Task: estimate the r²SCAN result for Sn on Ti's site at the top of the slip by 1/3[-12-10] on (10-10) in Ti [P63/mmc] (remark: this method probably overstates the magnetism).
Answer: d_min(Sn–X) at the site nearest the fault plane, X = any neighboring atom 2.824 Å and nearest-neighbor distance of Sn far from the fault 2.896 Å